When C8H10N4O2 (P-1) is calculated with r2SCAN+rVV10, the average Bader charge of C is 0.16 e, the average Bader charge of H is 0.08 e, the average Bader charge of O is -0.52 e and the average Bader charge of N is -0.27 e.

We ran DFT-r2SCAN on Ta2Cr4Al3C3 (C2/c) and found that its average Bader charge of Ta is 1.31 e, its average Bader charge of Cr is 0.40 e, its average Bader charge of Al is 0.32 e and its average Bader charge of C is -1.68 e.